Calculated properties

* orthorhombic La₃Mg₄In₄ (space group No. 71): r²SCAN permittivity at 633 nm (ε1) -1.6, permittivity at 633 nm (ε2) 29